formula & symmetry & case & functional & result \\
\hline
HfPt$_2$S$_6$ & R-3 & two-dimensional (2D) nanosheet, 3-layer & r2SCAN+D3(BJ) & electron band mass 0.90 mₑ \\
FeGa$_2$Al$_6$(10-10) surface & P-62m & 12.1 Å thin film & r2SCAN & surface energy γ 0.88 J m⁻² \\
CdZn2S3 & Imm2 & neutral Zn vacancy, 30-atom cell, from the pure elements & r2SCAN & defect formation enthalpy ΔH$_f$ 4.69 eV \\
Mn2FeB2 & P4/mbm & neutral B vacancy, 40-atom cell, from the pure elements & r2SCAN & defect formation enthalpy ΔH$_f$ 1.85 eV \\